Simulation summary

## CuGeAsS (space group Pmn21)
r2SCAN results
density: 5.03 g/cm³
energy above competing phases: 19 meV/atom
cohesive energy: 3.64 eV/atom

## CsAlTe3 (space group P21/c)
HSE06 results
calculated band gap: 2.1 eV

## monoclinic ordered Sn0.1Si2.9N4 (space group Pm)
r2SCAN results
net moment: 0.0 μB per atom

## rhombohedral Y2ReAl3(20-25) (space group R-3m)
r2SCAN+rVV10 results
surface energy: 1.8 J/m²

## Pb16AuZr12Ti3O48 (space group P1), (101) surface
r2SCAN results
remark: may be polar
surface energy: 0.8 J/m²

## orthorhombic K2MgTe2 (space group Ibam)
r2SCAN+rVV10 results
calculated least direct gap: 3.14 eV

## tetragonal Hf2TcAl(001) (space group P4/mmm)
r2SCAN results
remark: on the Hf side of (001), next to Hf
barrier to splitting gaseous CH4 in r2SCAN: 0.869 eV
transition-state energy for splitting CH4 in r2SCAN: 0.87 eV

## orthorhombic V4C3 (space group Cmmm)
r2SCAN results
shear modulus: 168 GPa
Young's modulus: 413 GPa

## orthorhombic Rh2As(001) (space group Pnma)
r2SCAN results
work function: 4.7 eV

## monoclinic AgAuTe4(010) (space group P2/c)
r2SCAN results
adsorption energy of O by r2SCAN: 2.069 eV
adsorption energy of OOH by r2SCAN: 4.58 eV
adsorption energy of O less that of OOH by r2SCAN: -2.51 eV

## tetragonal KSrBi2(102) (space group P4/mmm)
r2SCAN results
surface energy: 0.3 J/m²

## K2ZnF4 (space group I4/mmm)
r2SCAN results
electronic permittivity by r2SCAN: 2.11